Calculated properties

As1 O4 P1 (Cmcm, #63) was studied in PBEsol+D3, where its formation enthalpy equals -1.73 eV atom⁻¹.
Ba2Au3 (R-3m) was studied in HSE06, where its formation enthalpy equals -0.69 eV atom⁻¹.
Within HSE06, B2 Ga2 P3 Sb1 (R3m, #160) is found to have a formation enthalpy of -0.15 eV atom⁻¹.
Ba1 Li4 P2 (R-3m, #166) was studied in r2SCAN, where its formation enthalpy equals -0.96 eV atom⁻¹.
Within HSE06, BaLa2YRu (P4/mmm) (remark: doubtful: it includes the strain energy of another functional's geometry) is found to have a formation enthalpy of -0.17 eV atom⁻¹.
Within optB88-vdW, S1 Se1 Zr1 (Cm, #8) (remark: doubtful: it includes the strain energy of another functional's geometry) is found to have a formation enthalpy of -1.58 eV atom⁻¹.
Bi2 Mg1 O6 (P-31m, #162) was studied in LDA, where its formation enthalpy equals -1.38 eV atom⁻¹.
Within r2SCAN+SOC, La4Ga2Al4SnGe (Imm2) is found to have a formation enthalpy of -0.72 eV atom⁻¹.
Mo2 S3 Se3 Ti1 (P3m1, #156) was studied in rVV10, where its formation enthalpy equals -0.77 eV atom⁻¹.
Within HSE06+D3(BJ), Bi1 I2 Lu1 O2 (P4mm, #99) is found to have a formation enthalpy of -2.10 eV atom⁻¹.
Within BEEF-vdW, Ge2SO3 (Cm) is found to have a formation enthalpy of -1.08 eV atom⁻¹.
Within r2SCAN, Ba2 O5 Si1 Sr1 (I4/mcm, #140) is found to have a formation enthalpy of -3.12 eV atom⁻¹.